Hf2Nb2Zn (I4/mmm) by r²SCAN -> DOS at EF with SOC 1.06 per eV per atom, atomization energy per atom with SOC 5.36 eV atom⁻¹
Br6CrMg2 (C2/m) by r2SCAN+U+rVV10 shifted to the HSE06 gap -> theoretical onset–gap separation (E_onset − E_gap) 1.25 eV, direct-transition absorption onset at α = 10 × 10⁴ cm⁻¹ 5.72 eV, absorption coefficient at 589 nm from direct transitions 0.00 per μm, ideal solar cell efficiency η (thickness L = 0.5 μm, direct absorption) 0.4 %
Ba3Ni2Zn (Pnma) by r²SCAN -> worst-axis ρ0λ 69.1 ×10⁻¹⁶ Ω m²
Br8Co2In (C2/m) by r2SCAN+U+rVV10 shifted to the HSE06 gap -> n (E ∥ b, λ = 589 nm) 1.39, principal refractive index at 589 nm (axis inclined 39° to c) 1.84, n (λ = 589 nm, E at 36° to a) 2.08
Ge2IrMnSr (I-4m2) by r²SCAN -> shear modulus 53.9 GPa, modulus of elasticity 132 GPa, ν 0.23, crystal density 8.31 g/cm3, bulk modulus 80.2 GPa, universal elastic anisotropy (AU) 0.30
Ag2Br2ITl (P2_1/m) by r2SCAN+rVV10 -> shortest Ag–Br bond length 2.69 angstrom, shortest Ag–I bond length 2.88 angstrom, shortest Tl–Br bond length 3.17 angstrom
ScPt2In2 (Pmmn) by r²SCAN -> K0 119 GPa
As2Ba6BiP (P2_1/c) by r2SCAN+rVV10 shifted to the HSE06 gap -> long-wavelength limit of the optical refractive index n∞ 2.81, high-frequency dielectric constant 7.87, refractive index at 589 nm 3.72, zero-frequency electronic birefringence Δn(0) 0.099, 589 nm birefringence 0.143, direct-transition absorption onset at α = 1 × 10⁴ cm⁻¹ 1.49 eV
Cu2Ga3Y3 (Cmcm) by r²SCAN -> wavelength of the dip in reflectivity 420 nm, dip reflectance 36 %
F6HgNa3 (R3) by r²SCAN -> shortest Hg–F bond length 2.18 angstrom, shortest Na–F bond length 2.24 angstrom
Cu2Au6Ge (C2/m) by r²SCAN -> DOS at EF with SOC 0.31 per eV per atom
orthorhombic calcium zirconate (Pnma) by r²SCAN -> effective hole mass parallel to b 1.4 mₑ, hole effective mass along [001] 4.7 mₑ, mh* along a 6.1 mₑ